DFT results

ScCr₂AsO₈ in Imm2, No. 44 was studied in DFT (r2SCAN), where its highest magnetic moment on any atom equals 1.83 Bohr magnetons, its magnetic polarization J equals 0.39 T, its unsigned degree of spin polarisation at EF equals 100 % and its energy advantage of parallel spin alignment over the best alternative arrangement equals 15 meV per magnetic atom.

Within DFT (r2SCAN), Sr4MnO5 in Pmmm is found to have a highest magnetic moment on any atom of 2.60 Bohr magnetons, a magnetic polarization J of 0.00 T, an unsigned degree of spin polarisation at EF of 0.0 % and an energy advantage of parallel spin alignment over the best alternative arrangement of -10 meV per magnetic atom.

Within r2SCAN+U, Na₂MnBr₄ in Cmmm, No. 65 (remark: the magnetic order is undecided) is found to have a highest magnetic moment on any atom of 4.59 Bohr magnetons, a magnetic polarization J of 0.29 T and an energy advantage of parallel spin alignment over the best alternative arrangement of 0.0 meV per magnetic atom.

HfVF₈ in Cccm, No. 66 was studied in r2SCAN+rVV10 (remark: the magnetic order is undecided), where its highest magnetic moment on any atom equals 0.75 Bohr magnetons, its magnetic polarization J equals 0.09 T and its energy advantage of parallel spin alignment over the best alternative arrangement equals 0.0 meV per magnetic atom.

Within r2SCAN+rVV10, CsCuCoS₂ in I-4m2, No. 119 is found to have a highest magnetic moment on any atom of 2.16 Bohr magnetons, a magnetic polarization J of 0.00 T and an energy advantage of parallel spin alignment over the best alternative arrangement of -103 meV per magnetic atom.

MgCr2O2Cl4 in P21/c was studied in r2SCAN+rVV10 (remark: the magnetic order is undecided), where its highest magnetic moment on any atom equals 2.42 Bohr magnetons, its magnetic polarization J equals 0.42 T and its energy advantage of parallel spin alignment over the best alternative arrangement equals 0.0 meV per magnetic atom.

Rb₂CrVCl₆ in I4/m, No. 87 was studied in r2SCAN+U+rVV10, where its highest magnetic moment on any atom equals 3.44 Bohr magnetons, its magnetic polarization J equals 0.00 T and its energy advantage of parallel spin alignment over the best alternative arrangement equals -10 meV per magnetic atom.

Li2AlCrO4 in R-3m was studied in hybrid DFT (HSE06), where its highest magnetic moment on any atom equals 2.39 Bohr magnetons, its magnetic polarization J equals 0.00 T and its energy advantage of parallel spin alignment over the best alternative arrangement equals -112 meV per magnetic atom.

Within DFT (r2SCAN), LuPdB in P6₃/mmc, No. 194 is found to have a highest magnetic moment on any atom of 0.06 Bohr magnetons, a magnetic polarization J of 0.06 T, an unsigned degree of spin polarisation at EF of 4 % and an energy advantage of parallel spin alignment over the best alternative arrangement of 1 meV per magnetic atom.

Within r2SCAN+U, MnIrF₆ in P-1, No. 2 is found to have a highest magnetic moment on any atom of 4.14 Bohr magnetons, a magnetic polarization J of 0.00 T and an energy advantage of parallel spin alignment over the best alternative arrangement of -4 meV per magnetic atom.

Within r2SCAN+rVV10, Mn₇Cu₂Bi₈ in P-3m1, No. 164 is found to have a highest magnetic moment on any atom of 4.10 Bohr magnetons, a magnetic polarization J of 0.81 T, an unsigned degree of spin polarisation at EF of 56 % and an energy advantage of parallel spin alignment over the best alternative arrangement of 96 meV per magnetic atom.

Within DFT (r2SCAN), Eu₂RhSi₃ in C222₁, No. 20 is found to have a highest magnetic moment on any atom of 6.68 Bohr magnetons, a magnetic polarization J of 0.00 T, an unsigned degree of spin polarisation at EF of 0.0 % and an energy advantage of parallel spin alignment over the best alternative arrangement of -7 meV per magnetic atom.

Within DFT (r2SCAN), Y2MnFeO6 in P21/c is found to have a highest magnetic moment on any atom of 3.81 Bohr magnetons, a magnetic polarization J of 0.00 T and an energy advantage of parallel spin alignment over the best alternative arrangement of -105 meV per magnetic atom.

Within r2SCAN+rVV10, ordered Mg₁.₅Cd₁.₅MnTe₄ in Pmn2₁, No. 31 is found to have a highest magnetic moment on any atom of 4.40 Bohr magnetons, a magnetic polarization J of 0.00 T and an energy advantage of parallel spin alignment over the best alternative arrangement of -5 meV per magnetic atom.

U₃HfN₄ in I4/mmm, No. 139 was studied in DFT (r2SCAN) (remark: the magnetic order is undecided), where its highest magnetic moment on any atom equals 1.35 Bohr magnetons, its magnetic polarization J equals 0.45 T, its unsigned degree of spin polarisation at EF equals 45 % and its energy advantage of parallel spin alignment over the best alternative arrangement equals 2 meV per magnetic atom.

NdRh₆TlB₂ in Fm-3m, No. 225 was studied in DFT (r2SCAN) (remark: 4f moments left out; the magnetic order is undecided), where its highest magnetic moment on any atom equals 0.20 Bohr magnetons, its magnetic polarization J equals 0.09 T, its unsigned degree of spin polarisation at EF equals 7 % and its energy advantage of parallel spin alignment over the best alternative arrangement equals 2 meV per magnetic atom.